DFT results

Mo1 S1 Se1, 2D sheet / LDA (remark: doubtful) / ionisation energy: 6.25 eV
Mo2S2SeTe, sheet, +2.4% biaxial strain in its plane / HSE12s (remark: doubtful) / ionisation energy: 6.13 eV
ScGeBiTe4, sheet, +1.5% biaxial strain in its plane / LDA (remark: doubtful) / ionisation energy: 6.00 eV
Ga4 S2 Se1 Te1, 2D sheet, -1.5% uniaxial strain along the shortest lattice vector / HSE06+D3(BJ) (remark: doubtful) / ionisation energy: 5.82 eV
Ag1 As2 Bi1 Se6, 2D sheet / revTPSS (remark: doubtful) / ionisation energy: 5.77 eV
chromium(III) oxychloride, 2D sheet, uniaxially strained in-plane by +0.5%, normal to a shortest lattice vector / r2SCAN / ionisation energy: 6.54 eV
Mo1 S3 Se1 W1, 2D sheet, uniaxially strained in-plane by -2%, normal to a shortest lattice vector / HSE06 (remark: doubtful) / ionisation energy: 6.24 eV
AmOBr, sheet / PBEsol+U / ionisation energy: 6.48 eV
zinc bromide, 2D sheet / vdW-DF-C09 / ionisation energy: 7.03 eV
Pb2 S1 Se1, 2D sheet, in-plane strain: -0.8%, biaxial / LDA (remark: doubtful) / ionisation energy: 4.35 eV
C3NH5I, 2D sheet, at the lattice parameters of C3NH5Br / r2SCAN / ionisation energy: 6.71 eV
Cd4 Se3 Te1, 2D sheet / HSE06 (remark: doubtful) / ionisation energy: 4.75 eV
bismuth oxyiodide, 2D sheet, in-plane strain: +2.25%, biaxial / PBEsol / ionisation energy: 6.45 eV
Ge1 S1 Se1, 2D sheet, at the lattice parameters of SnSSe / LDA+SOC (remark: doubtful) / ionisation energy: 6.89 eV
GST124, 2D sheet, -2% uniaxial strain along the shortest lattice vector / r2SCAN (remark: doubtful) / ionisation energy: 5.01 eV
B3 In1 N2 P2, 2D sheet / r2SCAN (remark: doubtful) / ionisation energy: 5.01 eV
VBr3, sheet, on the lattice of VCl3 / r2SCAN / ionisation energy: 6.03 eV
vanadium(III) oxychloride, 2D sheet / r2SCAN / ionisation energy: 5.78 eV
Ge1 S2 Se2 Sn1, 2D sheet / HSEsol / ionisation energy: 6.57 eV
indium(III) iodide, 2D sheet / r2SCAN / ionisation energy: 6.69 eV
Ge2 Se1 Te1, 2D sheet, in-plane strain: +0.75%, biaxial / LDA (remark: doubtful) / ionisation energy: 4.44 eV
S1 Se3 Sn1 Zr1, 2D sheet / r2SCAN / ionisation energy: 6.23 eV
Se2 Sn1 Zn1, 2D sheet, in-plane strain: +2.4%, biaxial / PBEsol (remark: doubtful) / ionisation energy: 5.42 eV
Bi2 Br1 Cl1 O2, 2D sheet, in-plane strain: +2%, biaxial / PBEsol (remark: doubtful) / ionisation energy: 7.37 eV
Hf3 Se8 Ti1, 2D sheet / HISS / ionisation energy: 6.32 eV
Ag2 Br1 I1, 2D sheet / r2SCAN (remark: doubtful) / ionisation energy: 6.33 eV
Mo2 S6 W1, 2D sheet, in-plane strain: +4.5%, biaxial / rev-vdW-DF2 / ionisation energy: 5.75 eV
Ge2Bi2S5, sheet, on the lattice of Ge2Bi2Se5 / LDA / ionisation energy: 6.13 eV
As1 O6 Sb1 U1, 2D sheet, in-plane strain: +2%, biaxial / r²SCAN+D3(BJ)+SOC (remark: doubtful) / ionisation energy: 6.55 eV
titanium disulfide, 2D sheet, at the lattice parameters of HfS2 / LDA / ionisation energy: 6.36 eV
Cd1 O6 Sn5, 2D sheet / PBEsol (remark: doubtful) / ionisation energy: 4.84 eV
Hf1 S6 Sn2, 2D sheet / HSE06 / ionisation energy: 7.27 eV